orthorhombic ordered Sr2As0.5P0.5 (Cmcm); PBEsol; calculated VBM–CBM gap: 0.00 eV
orthorhombic germanium(II) oxide (Imm2), under an applied pressure of 4 GPa; r²SCAN+rVV10; calculated VBM–CBM gap: 1.98 eV
Al3B2As5 (R3m), -2.4% biaxial strain in the (10-10) plane; r²SCANh; calculated VBM–CBM gap: 1.09 eV
rhombohedral Sr2CuGa (R3m); HISS; calculated VBM–CBM gap: 0.00 eV